revPBE gives Pd5Co3Ni2 intermetallic (Cmmm) a total DOS at the Fermi energy of 1.472 states/eV per atom, a spin polarisation in the vicinity of the Fermi level of -81.12 % and a maximum site-projected spin moment of 2.007 Bohr magnetons.